Q: What does DFT (r2SCAN) give for LuAuIn (P-62m, hexagonal)?
A: The real part of the relative permittivity at 633 nm is -3.6 and the ε_2 at 633 nm is 20.

Task: estimate the DFT (r2SCAN) result for ScZr2Rh (Immm, orthorhombic).
Answer: atomic volume 20.3 Å³ per atom

Q: What does r²SCAN+rVV10 give for C12H12Br6N6Re (P-1)?
A: The heat of formation is -0.10 eV/atom.

Task: estimate the DFT (r2SCAN) result for AgAuO2 (I4_122, tetragonal).
Answer: atomic volume 14.9 Å³ per atom

Task: estimate the r²SCAN+rVV10 shifted to the HSE06 gap result for AcSAt (R-3m, rhombohedral).
Answer: long-wavelength refractive index 2.21, ε_∞ 4.86, index of refraction n for 589 nm light 2.30, long-wavelength refractive-index anisotropy 0.021, birefringence Δn at 589 nm 0.025 and Abbe value 18

Q: What does r²SCAN+rVV10 give for La5As4Br (I4/m, tetragonal)?
A: The 450 nm reflectance is 29 %, the 550 nm reflectance is 32 %, the 633 nm reflectance is 28 % and the 650 nm reflectance is 27 %.

Q: What does r²SCAN+rVV10 give for Hg2TeBr3 (P2_1/c, monoclinic)?
A: The formation energy relative to the convex hull is 0.0 meV atom⁻¹, the E_coh per atom is 1.88 eV/atom, the D_calc is 6.92 g/cm³ and the DFT+SOC formation energy is -0.469 eV/atom.

Q: What does r²SCAN+rVV10 give for C18H14Cl2CoN4 (Pc, monoclinic)?
A: The mean Bader basin volume V_Bader of Co is 11.9 Å³, the mean Bader basin volume V_Bader of C is 11.2 Å³, the mean Bader basin volume V_Bader of N is 11.2 Å³, the mean Bader basin volume V_Bader of H is 6.4 Å³ and the mean Bader basin volume V_Bader of Cl is 35.1 Å³.